First-principles data

Calculations on SrMgAl3Si in P3m1 with WC (remark: doubtful: it includes the strain energy of another functional's geometry) yield an E_mix (ref. SrMgSi4 and SrMgAl4, both P6/mmm) of -42.58 meV per atom.